Formula & Space group & Functional & Remark & Result \\
\hline
ZrPd6Au & P4/mmm & DFT (PBEsol) & - & weighted surface energy γ̄ (Wulff shape) 1.78 J/m2; equilibrium morphology flatness 1; Wulff shape elongation 1.03; sphericity of the equilibrium crystal shape 0.95; formation energy of a 5-nanometer particle -0.277 eV per atom \\
Sc2Zr3N4 & C2/m & DFT (r2SCAN) & - & weighted surface energy γ̄ (Wulff shape) 1.53 J/m2; surface area fraction of the dominant form on the equilibrium crystal shape 66 %; equilibrium morphology flatness 1.012; Wulff shape elongation 1.08; sphericity of the equilibrium crystal shape 0.82; formation energy of a 5-nanometer particle -1.647 eV per atom \\
Sc2MgO & P63/mmc & r2SCAN+rVV10 & - & weighted surface energy γ̄ (Wulff shape) 1.26 J/m2; surface area fraction of the dominant form on the equilibrium crystal shape 55 %; equilibrium morphology flatness 1; Wulff shape elongation 1.09; sphericity of the equilibrium crystal shape 0.96; formation energy of a 5-nanometer particle -1.425 eV per atom \\
Fe3CrV4O16 & P2/m & r2SCAN+U & with most of the surface rearranged & weighted surface energy γ̄ (Wulff shape) 0.71 J/m2; surface area fraction of the dominant form on the equilibrium crystal shape 37 %; equilibrium morphology flatness 1.13; Wulff shape elongation 1.49; sphericity of the equilibrium crystal shape 0.87; formation energy of a 5-nanometer particle -2.070 eV per atom \\